Crystal; Symmetry; Functional; Result
trigonal Br2Dy2Ge; No. 164; r2SCAN+rVV10; "shortest Dy–Ge bond length 2.85 angstrom; shortest Dy–Br bond length 2.94 angstrom"
monoclinic BaCoGe; No. 12; r2SCAN meta-GGA; "shortest Co–Ge bond length 2.32 angstrom; shortest Ba–Co bond length 3.10 angstrom"
tetragonal Ag4SnSr2Zn3; No. 115; r2SCAN meta-GGA; "shortest Ag–Zn bond length 2.58 angstrom; shortest Ag–Sn bond length 2.77 angstrom; shortest Sr–Ag bond length 3.40 angstrom"
monoclinic BaCoFeCmO6; No. 8; r2SCAN+U; "shortest Co–O bond length 1.91 angstrom; shortest Fe–O bond length 1.91 angstrom; dNN(Cm–O) 2.54 angstrom; shortest Ba–O bond length 2.75 angstrom"
orthorhombic GeNiSr; No. 62; r2SCAN meta-GGA; "shortest Ni–Ge bond length 2.29 angstrom; shortest Sr–Ni bond length 2.97 angstrom"
monoclinic Pd2RuY8; No. 12; r2SCAN meta-GGA; "shortest Y–Pd bond length 2.77 angstrom; shortest Y–Ru bond length 2.90 angstrom"
hexagonal CoTe2; No. 186; r2SCAN+rVV10; shortest Co–Te bond length 2.53 angstrom
tetragonal GaGe3Ir4La2; No. 115; r2SCAN meta-GGA; "shortest Ir–Ge bond length 2.47 angstrom; shortest Ir–Ga bond length 2.52 angstrom; shortest La–Ir bond length 3.24 angstrom"
monoclinic Br3Gd5O10Te2; No. 12; r2SCAN meta-GGA; "shortest Te–O bond length 1.84 angstrom; shortest Gd–O bond length 2.19 angstrom; shortest Gd–Br bond length 3.07 angstrom"
orthorhombic La3P4Pd4; No. 71; r2SCAN meta-GGA; "minimum P–P interatomic distance 2.31 angstrom; shortest Pd–P bond length 2.40 angstrom; shortest La–Pd bond length 3.13 angstrom; shortest La–P bond length 3.15 angstrom"
hexagonal Ca5Mg3Sr; No. 193; r2SCAN meta-GGA; "shortest Ca–Mg bond length 3.34 angstrom; minimum Ca–Ca interatomic distance 3.64 angstrom; minimum Sr–Sr interatomic distance 3.64 angstrom"
orthorhombic KO5Sr2Ta; No. 71; r2SCAN meta-GGA; "shortest Ta–O bond length 2.00 angstrom; shortest Sr–O bond length 2.45 angstrom; shortest K–O bond length 3.03 angstrom"
RhPd4Cu5; P4/mmm; r2SCAN meta-GGA; "shortest Rh–Cu bond length 2.55 angstrom; shortest Pd–Cu bond length 2.58 angstrom"
L21 Cu2InTm; -; r2SCAN meta-GGA; "shortest Cu–In bond length 2.82 angstrom; shortest Tm–Cu bond length 2.82 angstrom"
Ni8Pd6Cu; P-1; r2SCAN meta-GGA; "minimum Ni–Ni interatomic distance 2.46 angstrom; shortest Ni–Pd bond length 2.55 angstrom; shortest Ni–Cu bond length 2.57 angstrom"
Na3Ca2TaSe6; C2/m; r2SCAN+rVV10; "shortest Ta–Se bond length 2.60 angstrom; shortest Ca–Se bond length 2.90 angstrom; shortest Na–Se bond length 2.90 angstrom"
NaMg2(SeO3)2(OH); Pnma; r2SCAN meta-GGA; "shortest H–O bond length 0.96 angstrom; shortest Se–O bond length 1.69 angstrom; shortest Mg–O bond length 2.03 angstrom; shortest Na–O bond length 2.29 angstrom"
CuIrF6; C2/c; r2SCAN meta-GGA; "shortest Cu–F bond length 1.90 angstrom; shortest Ir–F bond length 1.92 angstrom"
RaSrY4O8; Pmc21; r2SCAN meta-GGA; "shortest Y–O bond length 2.21 angstrom; shortest Sr–O bond length 2.62 angstrom; shortest Ra–O bond length 2.76 angstrom"
Cs2CuF4; Cmce; r2SCAN meta-GGA; "shortest Cu–F bond length 1.91 angstrom; shortest Cs–F bond length 3.01 angstrom"
Mg2Sn9O13; C2/m; r2SCAN meta-GGA; "shortest Sn–O bond length 1.98 angstrom; shortest Mg–O bond length 2.03 angstrom"
rhombohedral MnPS3; No. 148; r2SCAN+rVV10; "shortest P–S bond length 2.03 angstrom; shortest Mn–S bond length 2.60 angstrom"
monoclinic Ac2MgNbO6; No. 14; r2SCAN meta-GGA; "shortest Nb–O bond length 2.05 angstrom; shortest Mg–O bond length 2.08 angstrom; shortest Ac–O bond length 2.53 angstrom"
rhombohedral Ca2MgN; No. 166; r2SCAN meta-GGA; "shortest Ca–N bond length 2.39 angstrom; minimum Mg–Mg interatomic distance 3.53 angstrom"
CoRh6Pt; C2/m; r2SCAN meta-GGA; "minimum Rh–Rh interatomic distance 2.62 angstrom; shortest Co–Rh bond length 2.63 angstrom; shortest Rh–Pt bond length 2.69 angstrom"
rhombohedral Br8K3PuRb3; No. 166; r2SCAN+rVV10; "shortest Pu–Br bond length 3.03 angstrom; shortest K–Br bond length 3.27 angstrom; shortest Rb–Br bond length 3.40 angstrom"
tetragonal Fr3RbS2; No. 115; r2SCAN+rVV10; "shortest Fr–S bond length 3.48 angstrom; shortest Rb–S bond length 3.48 angstrom"
Fe13Si3; Pm-3m; r2SCAN meta-GGA; "minimum Fe–Fe interatomic distance 2.45 angstrom; shortest Fe–Si bond length 2.45 angstrom"
Na4AgCu3F12; Im-3; r2SCAN+U; "shortest Cu–F bond length 1.85 angstrom; shortest Na–F bond length 2.21 angstrom; shortest Ag–F bond length 2.92 angstrom"
L21 Co2CrGe; -; r2SCAN meta-GGA; "shortest Co–Cr bond length 2.46 angstrom; shortest Co–Ge bond length 2.46 angstrom"
Sr2RhZn; Amm2; r2SCAN meta-GGA; "shortest Rh–Zn bond length 2.49 angstrom; shortest Sr–Rh bond length 3.13 angstrom; shortest Sr–Zn bond length 3.18 angstrom"
RbUPuO6; C2/m; r2SCAN+U; "shortest U–O bond length 2.02 angstrom; shortest Pu–O bond length 2.09 angstrom; shortest Rb–O bond length 3.10 angstrom"